Calculated properties

Formula; Space group; Case; Theory; Result; experimental value
Mg2Sn3O8; C2/m; (100)-oriented surface, film thickness 4.9 Å; DFT (PBEsol); theoretical smallest valence-to-conduction band gap at the same k-point 2.874 eV; -
HfSnSi2O8; I-4m2; Sb substituting for Sn, 1 in 4; DFT (PBE); "length of lattice vector a 6.630 Å; c 6.063 Å; doped-site bond distance d_avg, averaged over the 8 nearest neighbours 2.255 Å; atomic volume change ΔΩ/Ω_0 0.803 %"; -
diamond-cubic Ge; Fd-3m; -; DFT (PBE); highest zone-center phonon frequency of the computed cell 272.1 cm^-1; -
Al3BP4; Cm; (010) surface, 7.4 Å film; MACE-MPA-0 (machine-learned potential); E_surf 0.57 J/m^2; -
Janus PtSSe; P3m1; iodine atom occupying a sulfur lattice site (I_S), sublattice concentration 1/9; PBE+D3(BJ); energy of substitution 1.00 eV; -
Sc8AlGaN10; P-1; -; SevenNet-0 (machine-learned potential); "G_Hill 109.2 GPa; Young's modulus (Voigt–Reuss–Hill average) 278.3 GPa; highest zone-center phonon frequency of the computed cell 684.9 cm^-1; energy of mixing ΔE_mix (reference states: Sc4AlN5 and Sc4GaN5, both in space group C2/m) -1.210 meV per atom; ν_VRH 0.275; polycrystalline P-wave velocity 8.842 km/s"; -
TiVO4; I-4m2; (100)-oriented surface, film thickness 7.5 Å; r2SCAN meta-GGA; magnetization M 0.17 μB/atom; -
AlB2-type NbB2; P6/mmm; (10-11) surface, 12.5 Å film; DFT (PBEsol); WF 4.44 eV; NbB2 (P6/mmm): work function = 3.65 eV (thermionic emission)